Computed values

Task: estimate the r2SCAN+rVV10 result for Co/Cu(111) (single Co adatom, 0.25 ML I) (remark: the added element's arrangement is assumed).
Answer: shortest distance to an Cu atom at the transition state of the lowest-barrier hop 2.41 angstrom, transition-state height above the clean surface's topmost atom, for the lowest-barrier hop -0.30 angstrom, q_Bader at the saddle point of the easiest hop 0.47 e and adatom spin moment magnitude (Hirshfeld) at the lowest-barrier hopping saddle point 1.95 μB